DFT results

When a Hf atom (bonded to 1 H at 1.95 Å and 7 O at 2.02 to 2.35 Å; bonded to the added H; 1.0 Å into the orthorhombic HfO2 from the interface) at interstitial H (charge -1; 1.1 Å into the orthorhombic HfO2 from the interface) in a stack of orthorhombic HfO2(100) on amorphous SiO2 is calculated with HSE06 ΔSCF (remark: atoms' shifts narrowly missed their lab check; one small model of the interface; the frozen core made Hf's shifts 21% too large in test molecules), the Hf 4f core-level binding-energy shift relative to the mean line inside the defect-free orthorhombic HfO2 is -0.61 eV.
When a Hf atom (bonded to 6 O at 1.98 to 2.60 Å; 2.7 Å from the defect's centre; 2.9 Å into the amorphous HfO2 from the electrode's outer plane) at an N vacancy (0.3 Å outside the electrode's outer plane) in a stack of TaN(001)/a-HfO2/TaN(001) MIM structure with 4.8 added oxygen atoms per nm² is calculated with PBEsol ΔSCF on r²SCAN geometries (remark: atoms' shifts narrowly missed their lab check; one small model of the interface; the stack has a lower, rebuilt form; includes a wider rearrangement of the stack; atoms move off their sites; without the defect, a final state screened by an electron from the metal, up to 1 eV under the poorly screened one; a final state screened by an electron from the metal, up to 1 eV under the poorly screened one; the frozen core made Hf's shifts 21% too large in test molecules), the Hf 4f core-level shift relative to the same atom in the defect-free structure is -0.10 eV, the initial-state contribution to the Hf 4f core-level shift relative to the same atom without the defect is 0.02 eV and the contribution of final-state screening to the hafnium 4f XPS shift compared with the same atom without the defect is -0.12 eV.